Calculated properties

Crystal & System & Method & Remark & d$_{min}$(In_ads–Ru_surf) [Å] & Length of the longest bond from indium to surface ruthenium [Å] & Vertical offset Δz from the highest non-H atom of the pre-adsorption surface [Å] \\
\hline
Ru(0001), with a quarter layer of O in hcp hollows (2×2) & In atom (bonded to 3 Ru of the surface) of reacted InCl3 (split into In (on Ru) and 3 × Cl (on Ru)), coverage 0.99 per nm² & r²SCAN+rVV10 & other products may be lower & 3.14 & 3.15 & 1.6 \\